Simulation summary

Compound & Space group & Theory & Longest Al bond length in the first coordination shell [Å] \\
\hline
Al3PAs2 & Imm2 & r2SCAN & 2.456 \\